| Crystal | Space group | Functional | Elastic modulus C44 [GPa] | νH | Polycrystalline longitudinal sound velocity [km s⁻¹] | Polycrystalline transverse sound velocity [km s⁻¹] | Debye temperature from elastic wave velocities [K] |
|---|---|---|---|---|---|---|---|
| trigonal SrCoO6I | P312, #149 | SevenNet-l3i5 (machine-learned potential) | 32.65 | 0.265 | 4.720 | 2.668 | 369.2 |
| hexagonal strontium copper silicide (SrCu3Si2) | P6/mmm, #191 | SevenNet-0 (machine-learned potential) | 33.95 | 0.368 | 5.079 | 2.319 | 306.8 |